| formula | symmetry | system | method | remark | result |
|---|---|---|---|---|---|
| K2LiAlH6 | R-3m | point defect V(Li), reservoirs: phases into which the host would decompose | r²SCAN with HSE06 band edges | further charges may be stable | E_form (E_F at midgap) 1.35 eV |
| HgZn2Se3 | Cc | point defect Tm(Hg) | r²SCAN+rVV10 with HSE06 band edges | 4f levels left out | donor level (+/0) above E_v 1.43 eV; donor ionization energy (+/0) 0.01 eV |